Calculated properties

[r2SCAN on HSE06 geometries] wurtzite GaN, Fe–Mg complex (Fe_Ga–Mg_Ga), charge -1, spin 5/2, about Cs symmetry, nucleus: Ga with 4 N at 1.94 to 1.95 Å, 3.18 Å from the atom with the most spin: nuclear quadrupole coupling constant (NQCC) of gallium-69 = -1.29 MHz, Voronoi spin population of the atom = 0.009 electrons